First-principles data

crystal; symmetry; system; functional; surface energy [J/m²]
orthorhombic ZnGd2BaO5; Pnma; (011) surface; r2SCAN; 1.03